r²SCAN+rVV10//rev-vdW-DF2 predicts that cyclo[C(CHC)CCHCHCCH(O)]* on Ru(10-15) (remark: the same calculation in rev-vdW-DF2 missed its lab check) has a formation energy relative to CH<sub>4</sub>(g), H<sub>2</sub>O(g) and H<sub>2</sub>(g) of 9.00 eV.
rev-vdW-DF2 predicts that RhCl(CO) adsorbed on Rh(111) precovered with 3.0 Cl per nm² (1.01 nm² cell) (remark: this method missed its lab check on clean surfaces) has a formation energy referenced to solid Rh and gas-phase CH<sub>4</sub>, H<sub>2</sub>O, HCl and H<sub>2</sub> of 0.43 eV and a shift in adsorption energy vs. the clean surface (positive if weaker) of 0.01 eV.
RPBE//rev-vdW-DF2 predicts that H atom adsorbed on Mo(110) at a NH precoverage of 7.1 nm⁻² (simulation cell of 1.12 nm² in the surface plane) (remark: the same calculation in rev-vdW-DF2 missed its lab check on clean surfaces; the layer has a lower arrangement that the search missed; the search may have missed a lower arrangement of the layer) has an E<sub>f</sub> [reference species: H<sub>2</sub>(g)] of -0.41 eV and a shift in adsorption energy vs. the clean surface (positive if weaker) of 0.17 eV.
DFT (r2SCAN) predicts that N on O's site in amorphous InGaZnO4 of low density (4.75 g/cm³) (at an O site originally bonded to Ga at 1.84 Å, In at 2.04 Å, In at 2.11 Å, Fermi level at the conduction band minimum, against ½N2 and ½O2) (remark: a learned potential made the glass; not checked against measurements, and a related check on crystals missed; one site in one model; the holes would rather be in the valence band) has an E<sub>form</sub>, charge state +1 of 6.27 eV.
optB88-vdW//rev-vdW-DF2 gives tailed-C7 adsorbed on Ir(211) (tailed-C7: a ring of six bare carbon atoms with a seventh on it) (remark: the same calculation in rev-vdW-DF2 missed its lab check) a formation energy (reference species: CH<sub>4</sub>(g), H<sub>2</sub>(g)) of 11.76 eV.
optB88-vdW//rev-vdW-DF2 gives Ta(NH)F5 adsorbed on N-terminated ε-TaN(10-11) (remark: the same calculation in rev-vdW-DF2 missed its lab check; some starts fell apart, so it may be short-lived) a formation energy relative to Ta(s), HF(g), NH<sub>3</sub>(g) and H<sub>2</sub>(g) of -10.33 eV.
r²SCAN+rVV10//rev-vdW-DF2 gives CH<sub>3</sub>CCHC(CH<sub>3</sub>)O adsorbed on the Co/Si termination of CoSi(100) (remark: the same calculation in rev-vdW-DF2 missed its lab check; the slab's lower magnetic state isn't used) a formation energy relative to CH<sub>4</sub>(g), H<sub>2</sub>O(g) and H<sub>2</sub>(g) of 4.40 eV.